Simulation summary

Crystal	System	Functional	Remark	Result
(2×1)-reconstructed Ge(100) with SH/H-capped dimers (one of each per dimer), every SH on the same side of the row	etch step (*Ge)2(*GeH)Ge(SH) + HBr(g) → (*Ge)2GeBr(SH) + *GeH2 (HBr breaking the Ge-Ge dimer bond), site Ge starting with bonds to S at 2.26 Å and to Ge at 2.45, 2.46, 2.50 Å, 1.28 nm² cell	ωB97M-V//r2SCAN+rVV10	not checked against measurements	adsorption energy before reaction (negative if bound) -0.25 eV; reaction energy relative to the separated reactants -0.08 eV; E_rxn at the lowest-energy site found, separated reactants → product -0.65 eV
clean InAs(110)	reaction NH3(g) → NH2* + H* (dissociative adsorption; NH2 goes to the In atom and H to the As atom) at two bonded surface atoms (bare In and bare As), 1.57 nm² cell	r2SCAN+rVV10	not checked against measurements	adsorption energy before reaction (negative if bound) -1.16 eV; reaction energy from separated reactants to product 0.54 eV
α-cristobalite SiO2(101) with 4.9 single silanols per nm²	reaction O-SiCl3* + H2 → O-SiHCl2* + HCl (co-reactant's ligand exchange; following O-H* + SiCl4 → O-SiCl3* + HCl; the grafted Si is bonded to one O of the surface), 1.63 nm² cell	HSE06-D3(BJ)//r2SCAN+rVV10 with a CCSD(T) cluster correction	not checked against measurements	reactant adsorption energy (negative if bound) -0.08 eV; ΔE from infinitely separated reactants to infinitely separated products 0.85 eV; net energy change for adsorption plus surface reaction, starting from separated reactants and excluding product desorption 0.63 eV; E_des of the gas-phase product 0.22 eV
clean AlSb(110)	reaction AsH2C(CH3)3(g) → AsHC(CH3)3* + H* (dissociative adsorption; AsHC(CH3)3 goes to the Al atom and H to the Sb atom) at two bonded surface atoms (bare Al and bare Sb), 1.61 nm² cell	RPBE//r2SCAN+rVV10	not checked against measurements	adsorption energy before reaction (negative if bound) -0.28 eV; reaction energy from separated reactants to product 0.23 eV
hydroxylated rutile-SnO2(110) carrying 4.7 terminal OH nm⁻² and 4.7 bridging OH nm⁻²	reaction OH* + phenol → OPh* + H2O (surface group's replacement), surface supercell of 1.29 nm²	HSE06-D3(BJ)//r2SCAN+rVV10	not checked against measurements; sensitive to the slab's thickness	adsorption energy before reaction (negative if bound) -0.94 eV; reaction energy after desorption of the gaseous product, relative to the separated reactants -0.07 eV; reaction energy from separated reactants to separated products, best site found -0.14 eV; E_rxn with the gaseous product still adsorbed, relative to the separated reactants -0.78 eV; desorption energy of the gas-phase product 0.71 eV
LaF3(0001) facet	ligand transfer F* + BCl3 → Cl* + BFCl2, which hands Cl to a top La atom (originally bonded to 9 F; already with 2 Cl in place of as many F), cell area 1.33 nm²	RPBE//r2SCAN+rVV10	not checked against measurements; other bonds change too	adsorption energy before reaction (negative if bound) -0.04 eV; ΔEr from isolated reactants to desorbed products -0.43 eV; energy change from the separated reactants to the products as adsorbed, desorption not included -0.27 eV; desorption energy of the volatile product -0.17 eV
otherwise H-covered Si(001)-2×1	reaction Sb(CH3)3(g) → Sb(CH3)2* + CH3* (dissociative adsorption) at the two atoms of one dimer (bare Si and bare Si), 2.36 nm² cell	HSE06-D3(BJ)//r2SCAN+rVV10	not checked against measurements	reactant adsorption energy (negative if bound) -1.74 eV; reaction energy ΔE (separated reactants → product) -3.26 eV
hydrogen-passivated Si0.5Ge0.5(100)-2×1 surface with a single H bonded to every dimer atom	etch step (*Ge)(*Si)(*SiH)Ge(OH) + H2O(g) → (*Ge)(*Si)Ge(OH)2 + *SiH2 (H2O breaking the Ge-Si dimer bond), reacting Ge (pre-reaction bonds Ge–O 1.81, Ge–Si 2.40/2.48, Ge–Ge 2.45 Å), 2.48 Å bond broken, 1.22 nm² slab cell	RPBE//r2SCAN+rVV10	not checked against measurements; one random arrangement of the alloy	reactant adsorption energy (negative if bound) -0.03 eV; product energy relative to the separated reactants 0.23 eV